Computed values

## tetragonal WSi2 (I4/mmm)
rev-vdW-DF2 results
ΔfH at T = 298 K within the harmonic approximation: -0.296 eV/atom

## zirconium(I) chloride (ZrCl) (R-3m)
rev-vdW-DF2 results
remark: not checked against measurements; its phonons are doubtful
enthalpy of formation at 298 K from solid Zr and Cl2 gas at 1 bar (harmonic approximation): -1.427 eV/atom

## AlB2-type vanadium diboride (P6/mmm)
optB88-vdW//rev-vdW-DF2 results
remark: not checked against measurements
ΔfH at T = 298 K within the harmonic approximation: -0.712 eV/atom

## platinum(IV) fluoride (PtF4) (Fdd2)
RPBE//rev-vdW-DF2 results
remark: not checked against measurements; has imaginary modes
enthalpy of formation at 298 K from solid Pt and F2 gas at 1 bar (harmonic approximation): -1.127 eV/atom

## WOF4 (I4)
rev-vdW-DF2 results
remark: not checked against measurements; has imaginary modes
harmonic enthalpy of formation at 298 K from solid W, O2 gas at 1 bar and F2 gas at 1 bar: -2.669 eV/atom

## beta-brass (CuZn) (Pm-3m)
RPBE//rev-vdW-DF2 results
remark: not checked against measurements; has imaginary modes
ΔfH at T = 298 K within the harmonic approximation: -0.085 eV/atom

## ZrZn22 (Fd-3m)
r2SCAN+rVV10//rev-vdW-DF2 results
remark: not checked against measurements
ΔfH at T = 298 K within the harmonic approximation: -0.080 eV/atom

## tantalum(V) chloride (TaCl5) (C2/m)
optB88-vdW//rev-vdW-DF2 results
remark: not checked against measurements; has imaginary modes
enthalpy of formation at 298 K from solid Ta and Cl2 gas at 1 bar (harmonic approximation): -1.585 eV/atom

## VCl5 (P-1)
r2SCAN+rVV10//rev-vdW-DF2 results
remark: not checked against measurements; has imaginary modes
enthalpy of formation at 298 K from solid V and Cl2 gas at 1 bar (harmonic approximation): -1.259 eV/atom

## Ni5P2 (P6_3cm)
optB88-vdW//rev-vdW-DF2 results
remark: not checked against measurements; has imaginary modes
harmonic formation enthalpy at 298 K relative to solid Ni and black P: -0.401 eV/atom

## orthorhombic Ni4B3
r2SCAN+rVV10//rev-vdW-DF2 results
remark: not checked against measurements
ΔfH at T = 298 K within the harmonic approximation: -0.301 eV/atom

## zirconium(III) iodide (ZrI3) (P6_3/mcm)
RPBE//rev-vdW-DF2 results
remark: not checked against measurements; has imaginary modes
enthalpy of formation at 298 K from solid Zr and I2 gas at 1 bar (harmonic approximation): -0.950 eV/atom

## V4Al23 (P63/mmc)
RPBE//rev-vdW-DF2 results
ΔfH at T = 298 K within the harmonic approximation: -0.164 eV/atom

## tungsten(IV) chloride (WCl4) (C2/m)
RPBE//rev-vdW-DF2 results
remark: not checked against measurements; has imaginary modes
enthalpy of formation at 298 K from solid W and Cl2 gas at 1 bar (harmonic approximation): -0.726 eV/atom

## cuprite (dicopper oxide)
RPBE//rev-vdW-DF2 results
remark: not checked against measurements
enthalpy of formation at 298 K from solid Cu and O2 gas at 1 bar (harmonic approximation): -0.323 eV/atom

## Zr3Al2 (P4_2/mnm)
RPBE//rev-vdW-DF2 results
ΔfH at T = 298 K within the harmonic approximation: -0.401 eV/atom

## L10 PdZn
optB88-vdW//rev-vdW-DF2 results
remark: not checked against measurements; counts from a falsely ferromagnetic state of an element
ΔfH at T = 298 K within the harmonic approximation: -0.559 eV/atom

## PdAl2 (Fm-3m)
r2SCAN+rVV10//rev-vdW-DF2 results
remark: counts from a falsely ferromagnetic state of an element
ΔfH at T = 298 K within the harmonic approximation: -0.612 eV/atom

## vanadium(IV) fluoride (VF4) (P2_1/c)
r2SCAN+rVV10//rev-vdW-DF2 results
remark: not checked against measurements; has imaginary modes; open d shells are described poorly without a U
enthalpy of formation at 298 K from solid V and F2 gas at 1 bar (harmonic approximation): -3.125 eV/atom

## Ta3Br7 (Cmce)
optB88-vdW//rev-vdW-DF2 results
remark: not checked against measurements
enthalpy of formation at 298 K from solid Ta and Br2 gas at 1 bar (harmonic approximation): -1.156 eV/atom

## platinum(V) fluoride (PtF5) (P2_1/c)
RPBE//rev-vdW-DF2 results
remark: not checked against measurements; open d shells are described poorly without a U
enthalpy of formation at 298 K from solid Pt and F2 gas at 1 bar (harmonic approximation): -1.070 eV/atom

## Rh3Si4 (Pnma)
rev-vdW-DF2 results
ΔfH at T = 298 K within the harmonic approximation: -0.673 eV/atom

## rhombohedral vanadium(III) iodide (R-3)
r2SCAN+rVV10//rev-vdW-DF2 results
remark: not checked against measurements; open d shells are described poorly without a U
enthalpy of formation at 298 K from solid V and I2 gas at 1 bar (harmonic approximation): -0.995 eV/atom

## AlB2-type HfB2 (P6/mmm)
RPBE//rev-vdW-DF2 results
remark: not checked against measurements
ΔfH at T = 298 K within the harmonic approximation: -0.989 eV/atom